Q: What does DFT-PBE give for the (11-20) surface of cadmium mercury beryllium telluride (CdHgBeTe3) [No. 156] (8.9 Å film)?
A: The average distance from each atom to its closest neighbor is 2.622 Å, the slab thickness between the outermost nuclei is 7.594 Å and the smallest interatomic separation is 2.400 Å.

Task: estimate the PBE+D3(BJ) result for a sheet of CuSbPCl [P3m1] (3 layers).
Answer: average distance from each atom to its closest neighbor 2.518 Å, thickness d from the bottommost to the topmost atom 18.07 Å and average interlayer distance d 6.992 Å

Task: estimate the PBE+D3(BJ) result for a 2D sheet of hafnium trisulfide [No. 11] (2 layers).
Answer: average distance from each atom to its closest neighbor 2.333 Å, thickness d from the bottommost to the topmost atom 14.70 Å and average interlayer distance d 8.832 Å

Task: estimate the DFT-PBEsol result for the (010) surface of titanium niobium germanide (TiNbGe2) [No. 65] (4.7 Å film).
Answer: average distance from each atom to its closest neighbor 2.607 Å, slab thickness between the outermost nuclei 2.323 Å and smallest interatomic separation 2.592 Å